[DFT (r2SCAN)] Pb2TeS (R-3m): volumetric mass density = 7.81 g/cm^3, ΔE vs. competing phases = 24 meV/atom, crystal binding energy relative to isolated atoms = 3.28 eV per atom
[DFT-PBEsol] tetragonal Tb5SnTe4 (I4/m), face: (0 0 1): average surface energy of the equilibrium crystal shape = 0.52 J/m², Wulff shape flatness = 1, elongation ratio of the Wulff shape = 1, sphericity (Wulff construction) = 0.81, E_f of a 5 nm nanoparticle = -1.160 eV per atom, relative area of the {001} form in the equilibrium morphology = 33.7 %
[the study of adsorption in HSE06 (starting from r2SCAN's structures)] tetragonal Ga2SnTe (I-42d), (110) slab (remark: at this coverage): ΔE_H* (HSE06) = 0.16 eV
[r2SCAN+rVV10] K3GdBr3Cl3 (R3): volumetric mass density = 2.99 g/cm^3, ΔE vs. competing phases = 46 meV/atom, crystal binding energy relative to isolated atoms = 3.79 eV per atom
[DFT (LDA)] hexagonal CaGa5 (P6/mmm), (21-30) slab: work function Φ = 4.1 eV
[G0W0@r2SCAN (with r2SCAN's spin-orbit coupling added)] tetragonal Al2TeS2 (I41md): calculated spin-orbit-corrected G0W0 minimum direct gap = 4.23 eV, calculated minimum direct gap minus fundamental gap from G0W0 with spin-orbit coupling = 0.09 eV
[evGW0 from r2SCAN] BiMgS2Br (C2/m): lowest direct quasiparticle bandgap at the evGW₀ level = 3.70 eV
[hybrid DFT (HSE06)] monoclinic SmBi3O6 (P21/c) (remark: 4f levels left out): calculated smallest valence-to-conduction band separation at the same k-point = 3.45 eV, calculated Eg (with SOC) = 3.28 eV